Crystal	Case	Theory	Remark	Result
amorphous Ga2O3	Ga atom (bonded to 4 O; 3.55 Å from the defect) at an O vacancy (charge +2; the missing O was bonded to 3 Ga; nearest metals Ga at 1.7 Å, Ga at 2.1 Å, Ga at 2.8 Å, Ga at 3.1 Å and Ga at 3.6 Å)	HSE06 on r2SCAN geometries	such values missed their lab check; a learned potential made the glass; includes a lasting rearrangement of the glass	nuclear quadrupole coupling constant C_Q of ⁷¹Ga 18.9 MHz
amorphous oxide with a metal composition of In:Ga:Zn = 2:3:1	Ga atom (bonded to 5 O; 3.53 Å from the defect) at an O vacancy holding one H (charge -1; as H on metal; the missing O was bonded to 1 In, 2 Ga and 1 Zn; nearest metals In at 1.6 Å, Ga at 2.0 Å, Ga at 2.1 Å, Zn at 2.7 Å and Ga at 3.5 Å)	HSE06 on r2SCAN geometries	such values missed their lab check; a learned potential made the glass; it may ionize in a larger cell; metals trap two of the electrons, and in HSE06 such forms are almost never as stable as charge +1	nuclear quadrupole coupling constant C_Q of ⁷¹Ga 8.8 MHz
amorphous In-Ga-Zn oxide (In:Ga:Zn = 1:4:1)	Ga atom (bonded to 4 O; to 5 O without the defect; 2.22 Å from the defect) at interstitial H (charge -1; as H on metal; nearest metals In at 1.8 Å, Ga at 2.2 Å, Ga at 2.5 Å, Ga at 2.7 Å and In at 2.8 Å)	r2SCAN meta-GGA	such values missed their lab check; a learned potential made the glass; usually not the lowest form at this charge; includes a lasting rearrangement of the glass	nuclear quadrupole coupling constant C_Q of ⁷¹Ga 16.4 MHz; η (EFG) 0.86
amorphous Ga-Zn oxide (Ga:Zn = 5:1)	Ga atom (bonded to 5 O at 1.83 to 2.14 Å), defect-free, quenched sample 7	LAK on r2SCAN geometries	such values missed their lab check; a learned potential made the glass	nuclear quadrupole coupling constant C_Q of ⁷¹Ga -17.5 MHz
amorphous InGaO_x (In/Ga = 1/5)	Ga atom (bonded to 5 O; 2.81 Å from the defect) at interstitial H (charge +1; as a hydroxyl; nearest metals Ga at 2.4 Å, Ga at 2.5 Å, Ga at 2.6 Å, In at 2.8 Å and Ga at 2.8 Å)	LAK on r2SCAN geometries	such values missed their lab check; a learned potential made the glass	nuclear quadrupole coupling constant C_Q of ⁷¹Ga -14.3 MHz
amorphous InGaO_x (In/Ga = 1/2)	Ga atom (with a share of the trapped electrons; neighbours O at 1.89, 1.92 and 2.04 Å; nearest metal Ga at 2.41 Å; 1.59 Å from the defect) at an O vacancy (charge 0; the missing O was bonded to 3 Ga; nearest metals Ga at 1.6 Å, Ga at 2.0 Å, Ga at 2.1 Å, In at 3.3 Å and Ga at 3.4 Å)	LAK on r2SCAN geometries	such values missed their lab check; a learned potential made the glass; includes a lasting rearrangement of the glass	nuclear quadrupole coupling constant C_Q of ⁷¹Ga -30.3 MHz; η (EFG) 0.59
amorphous GaZnO_x (Ga/Zn = 2/1)	Ga atom (bonded to 4 O; 3.06 Å from the defect) at an O vacancy holding one H (charge +1; as H on metal; the missing O was bonded to 2 Ga and 1 Zn; nearest metals Ga at 1.6 Å, Zn at 2.4 Å, Ga at 2.4 Å, Ga at 3.1 Å and Ga at 3.1 Å)	r2SCAN meta-GGA	such values missed their lab check; a learned potential made the glass	nuclear quadrupole coupling constant C_Q of ⁷¹Ga 9.8 MHz; η (EFG) 0.66
amorphous GaZnO_x (Ga/Zn = 1/1)	Ga atom (bonded to 4 O at 1.81 to 1.90 Å) (the 3rd highest in coupling of 3 such), non-defective cell, melt-quench realization 3	LAK on r2SCAN geometries	such values missed their lab check; a learned potential made the glass	nuclear quadrupole coupling constant C_Q of ⁷¹Ga 15.2 MHz
amorphous GaZnO_x (Ga/Zn = 1/2)	Ga atom (with a share of the trapped electrons; neighbours O at 1.83, 1.89 and 1.96 Å; nearest metal Zn at 2.55 Å; 1.4 Å from the defect) at an O vacancy (charge 0; the missing O was bonded to 1 Ga and 3 Zn; nearest metals Ga at 1.4 Å, Zn at 1.6 Å, Zn at 2.2 Å, Zn at 2.3 Å and Zn at 3.2 Å)	r2SCAN meta-GGA	such values missed their lab check; a learned potential made the glass	nuclear quadrupole coupling constant C_Q of ⁷¹Ga 22.6 MHz; η (EFG) 0.75
amorphous In-Ga oxide (In:Ga = 1:1)	Ga atom (bonded to 5 O at 1.82 to 2.32 Å), defect-free, quenched sample 8	r2SCAN with semicore states	such values missed their lab check; a learned potential made the glass	nuclear quadrupole coupling constant C_Q of ⁷¹Ga 21.4 MHz
amorphous oxide with a metal composition of In:Ga:Zn = 1:2:1	Ga atom (bonded to 5 O; 3.15 Å from the defect) at an O vacancy with one H 2.4 Å away (charge -1; as H on metal; the missing O was bonded to 3 Ga; the metals nearest to the vacant site are Ga at 1.4 Å, Zn at 2.0 Å, Ga at 2.3 Å, Zn at 3.0 Å and Ga at 3.2 Å)	LAK on r2SCAN geometries	such values missed their lab check; a learned potential made the glass; metals trap two of the electrons, and in HSE06 such forms are almost never as stable as charge +1	nuclear quadrupole coupling constant C_Q of ⁷¹Ga 26.8 MHz
amorphous oxide with a metal composition of In:Ga:Zn = 3:2:1	Ga atom (bonded to 4 O; 3.41 Å from the defect) at an O vacancy (charge 0; the missing O was bonded to 1 In, 1 Ga and 1 Zn; nearest metals Zn at 1.5 Å, Ga at 1.7 Å, In at 2.5 Å, In at 3.1 Å and Ga at 3.4 Å)	LAK on r2SCAN geometries	such values missed their lab check; a learned potential made the glass	nuclear quadrupole coupling constant C_Q of ⁷¹Ga -20.6 MHz